Pca2₁ Hf0.5Zr0.5O2 with 3.12% Be on cation sites, compensated by vacancies on 1.56% of O sites, biaxially strained (0%) (111) film, single Zr16Hf15BeO63 SQS, coherent polarization reversal by exchange of the polar and nonpolar spacer layers / r²SCAN+rVV10 / volume per cation site at the transition state 33.52 Å³ / calculated bandgap (at the transition state) 4.5 eV
gas-phase reaction MoCp2 + Si(OH)(NH2)3 → MoH(OSi(NH2)3)Cp2, second reactant: a molecular model of a silanol on nitride; surface modeled: silicon nitride / ωB97X-D3(BJ) / H···O distance for the cleaved bond in the product 2.43 angstrom / MBO of the broken H–O bond in the product 0.00 / newly formed Mo–H bond distance in the product 1.65 angstrom / product Mayer bond order for the newly created Mo–H bond 0.82 / newly formed Mo–O bond distance in the product 2.05 angstrom / product Mayer bond order for the newly created Mo–O bond 0.65
amorphous oxide of In and Ga in the atomic ratio 2:1, O atom (bonded to 1 In and 2 Ga; 2.85 Å from the defect) at interstitial H (charge -1; as H on metal; nearest metals In at 1.8 Å, In at 2.0 Å, In at 2.1 Å, Ga at 3.2 Å and In at 3.5 Å) / r²SCAN (remark: such values missed their lab check; a learned potential made the glass; usually not the lowest form at this charge) / ¹⁷O QCC (C_Q) 4.83 MHz / quadrupolar asymmetry parameter η_Q 0.46
zinc-blende ZnS in F-43m, interstitial Ta / r²SCAN / d_NN(Ta–S) at q = +5 2.26 angstrom / d_NN(Ta–S) at q = +4 2.32 angstrom / d_NN(Ta–S) at q = +3 2.56 angstrom / d_NN(Ta–Zn) at q = +2 2.64 angstrom / d_NN(Ta–Zn) at q = +1 2.45 angstrom / d_NN(Ta–S) at q = -1 2.42 angstrom